Calculated properties

At the PBE level, BaAu4Bi2 in No. 166 shows a volume of 28.1 Å³ per atom.

At the PBE+D3(BJ) level, In2Ga2S3Se in No. 156 (+1% biaxial strain parallel to (0001)) shows an energy relative to the unstrained cell of 1.379 meV/atom and a mean in-plane stress, positive in tension of 0.975 GPa.

According to PBEsol, W2SiGe3 in No. 8 has a density of 9.384 g/cm³, a mean distance to the nearest neighbour of 2.468 Å, a lattice constant a of 13.14 Å, a lattice constant b of 2.746 Å, a lattice constant c of 6.494 Å and a β of the conventional cell of 112.0 °.

At the PBE+U level, Sm2CoPtO6 in No. 14 shows a volume of 12.3 Å³ per atom.

According to r2SCAN, NiPS3 in No. 12 (-0.5% biaxial strain parallel to (001)) (remark: doubtful) has a mean electron mass of 1.76 electron masses.

According to PBE0@PBE, Pb3F5Cl in No. 36 (under 4.5 GPa) has a calculated band gap of 5.53 eV.

At the WC level, ZrPdS4 in No. 10 (remark: doubtful: it includes the strain energy of another functional's geometry) shows an energy of formation of -0.84 eV per atom.

At the PET-OMAD-S (machine-learned potential) level, TaW2CN2 in No. 187 shows a bulk modulus of 360 GPa.

According to PBE, cubic BAs has a lattice constant a of 4.817 Å, a density of 5.096 g/cm³, a mean distance to the nearest neighbour of 2.086 Å, a shortest distance from B to its first shell of neighbours of 2.086 Å and a longest distance from B to its first shell of neighbours of 2.086 Å. In experiments on it, a = 4.77 Å (zincblende) and the density is 5.22 g/cm³.

At the PBE+D3(BJ) level, CdI2-type PtSe2 (-1% biaxial strain parallel to (0001)) shows a strain normal to the (0001) plane of 1.422 %.

According to PBEsol, LaScO3 in No. 156 has a hole mass (harmonic mean over directions) of 2.012 m_e.

According to PBE, La2PtTiO6 in No. 123 (under 6 GPa) has a density of states within about 0.2 eV of the Fermi level of 0.227 states/eV per atom.

At the WC level, Hg3Zn3S5Se in No. 156 (+2% biaxial strain parallel to (0001)) shows an energy relative to the unstrained cell of 5.391 meV/atom and a mean in-plane stress, positive in tension of 1.824 GPa.

According to PBE, MgZn2O3 in No. 156 has a volume of 12.3 Å³ per atom.

According to PBEsol, WCu in No. 123 ((001)-plane biaxial strain: -3%, cell clamped out of plane) (remark: without LO-TO splitting) has a top optical phonon of 275 cm⁻¹.

At the r2SCAN level, B20 NiSi in No. 198 (+2% biaxial strain parallel to (001)) shows a density of states within about 0.2 eV of the Fermi level of 0.306 states/eV per atom.

According to r2SCAN, Ba2YCu3O8 in P4/mmm (+1.5% biaxial strain in the (100) plane) has a density of states within about 0.4 eV of the Fermi level of 0.473 states/eV per atom, an energy relative to the unstrained cell of 2.891 meV/atom and a mean in-plane stress, positive in tension of 2.720 GPa.

According to PBEsol, MgB2H8 in No. 102 (+1% biaxial strain parallel to (100)) has a volume of 8.5 Å³ per atom.

According to HSE06, InScO3 in P3m1 has a calculated band gap of 3.63 eV.

According to PBE, MoRu in No. 187 has a volume of 14.8 Å³ per atom.

At the PET-OMat-S (machine-learned potential) level, GeTiO4 in F-43m (-3% biaxial strain in the (001) plane) shows a volume of 22.8 Å³ per atom.

At the PBE level, GeSi2O6 in C2 (on the lattice of ZrSi2O6) shows a mean electron mass of 0.57 electron masses.

At the PBE level, Hf3Si3N8 in No. 166 shows an energy of formation of -1.00 eV per atom.

At the MACE-MPA-0 (machine-learned potential) level, Fe3Co2Ni in No. 65 shows an energy of formation of -0.01 eV per atom.